Simulation summary

AsGe$_3$Te$_3$Y$_8$ (R$\bar{3}$m) by r²SCAN+rVV10 → plasma frequency 2.15 eV, rms Fermi velocity 4.18 ×10⁵ m/s, resistivity times mean free path 47.7 ×10⁻¹⁶ Ω m², lowest plasma frequency 1.95 eV, highest plasma frequency 2.25 eV, resistivity times mean free path along best axis 44.1 ×10⁻¹⁶ Ω m²
Mg$_3$ScY$_4$ (P4/mmm) by DFT-r2SCAN → volume 28.1 Å³/atom